Simulation summary

r2SCAN predicts that Co₃Sn₂ in R3̄m, rhombohedral has a mean Bader atomic volume of cobalt of 12.6 Å3 and a mean Bader atomic volume of tin of 20.5 Å3.